Simulation summary

With r2SCAN+rVV10, we obtain for La5RuTe2 (space group Pbam) an average Bader volume of La of 26.8 Å3, an average Bader volume of Ru of 33.0 Å3 and an average Bader volume of Te of 39.1 Å3.
Calculations on monoclinic YbP₅O₁₄ (space group C2/c, monoclinic) with r²SCAN yield an average Bader volume of Yb of 11.7 Å3, an average Bader volume of P of 2.9 Å3 and an average Bader volume of O of 16.0 Å3.
With r²SCAN, we obtain for monoclinic Cd₂Ge₃O₈ (space group C2/m, monoclinic) an average Bader volume of Cd of 15.0 Å3, an average Bader volume of Ge of 6.2 Å3 and an average Bader volume of O of 12.4 Å3.
Calculations on Sr2AgIn3 (space group Cm) with r²SCAN yield an average Bader volume of Sr of 21.2 Å3, an average Bader volume of Ag of 30.1 Å3 and an average Bader volume of In of 33.2 Å3.
Calculations on triclinic C₈H₁₈Cl₂N₆O₄Pt (space group P1̄, triclinic) with r2SCAN+rVV10 yield an average Bader volume of Pt of 20.7 Å3, an average Bader volume of C of 6.8 Å3, an average Bader volume of O of 17.6 Å3, an average Bader volume of N of 12.8 Å3, an average Bader volume of H of 4.3 Å3 and an average Bader volume of Cl of 28.9 Å3.
With r²SCAN, we obtain for hexagonal Ta₆MnSn₂ (space group P6̄2m, hexagonal) an average Bader volume of Ta of 17.2 Å3, an average Bader volume of Mn of 14.7 Å3 and an average Bader volume of Sn of 22.1 Å3.
Calculations on Zr2PdGa (space group P4/mmm) with r²SCAN yield an average Bader volume of Zr of 15.7 Å3, an average Bader volume of Pd of 22.4 Å3 and an average Bader volume of Ga of 20.0 Å3.
With r²SCAN, we obtain for Ir3InAl2 (space group P4/mmm) an average Bader volume of Ir of 21.6 Å3, an average Bader volume of In of 14.2 Å3 and an average Bader volume of Al of 4.1 Å3.